DFT results

compound & system & theory & remark & ⁹¹Zr isotropic hyperfine coupling constant [MHz] \\
\hline
baddeleyite (ZrO2) & Ti incorporated on the Zr sublattice next to C incorporated on the O sublattice (Ti_Zr–C_O), charge -1, spin 1/2, on the O site with 4 Zr at a mean 2.21 Å, about C1 symmetry, nucleus: Zr with 6 O at 2.04 to 2.30 Å and 1 C at 2.35 Å, 2.35 Å from the atom with the most spin & DD-PBE0 on HSE06 geometries & hardly checked against measurements for such a metal; this charge is never the stable one; the isotropic part is numerically unsure by about 3 MHz; the isotropic part lacks core polarization & -69.6 \\